## amorphous Ga-Zn oxide (Ga:Zn = 1:2), Ga atom (bonded to 4 O; 3.78 Å from the defect) at an O vacancy holding two H (charge +2; as one H on metal and a hydroxyl; the missing O was bonded to 2 Ga and 1 Zn; nearest metals Ga at 1.8 Å, Ga at 1.9 Å, Zn at 2.3 Å, Zn at 2.7 Å and Zn at 3.6 Å)
r2SCAN results
remark: not checked against measurements; a learned potential made the glass; without the cell's charged background, about 0.2 eV higher per unit of positive charge; with the core hole its sign may differ
initial-state chemical shift of the Ga 1s binding energy from its mean in the defect-free film: 0.55 eV
ΔE_B(Ga 1s, initial state) with respect to the same site in the defect-free cell: 0.20 eV

## amorphous oxide with a metal composition of In:Ga:Zn = 3:2:1, O atom (bonded to 3 Ga; 3.18 Å from the defect) at interstitial H (charge +1; as a hydroxyl; nearest metals Ga at 2.4 Å, Zn at 2.5 Å, Ga at 3.1 Å, In at 3.2 Å and Zn at 3.7 Å)
r2SCAN results
remark: such values missed their lab check; a learned potential made the glass
electric quadrupole coupling constant C_Q of the O-17 nucleus: 4.25 MHz
η (EFG): 0.22

## atomic O adsorbed on Ru(0001) precovered with 1.3 PhEt per nm², 1.59 nm² cell, PhEt: ethylbenzene
RPBE//rev-vdW-DF2 results
remark: the same calculation in rev-vdW-DF2 missed its lab check on clean surfaces
formation energy w.r.t. H₂O(g) + H₂(g): -0.21 eV

## nonpolar o-phase (Pbcn) ZrO₂ (100) film with 6 layers of metal ions and vacuum on both sides, indexed on a 5.0 × 5.6 × 5.2 Å cell, with 1 H2O taken up on each face per 29 Å² cell
one-shot HSE06 on r2SCAN+rVV10 orbitals and geometries results
remark: not checked against measurements; the Pbcn crystal isn't quite a minimum; sensitive to the arrangement of H; the k-mesh can miss a band edge
electron affinity measured from the bulk E_C to the mean of the two surface vacuum levels: 1.66 eV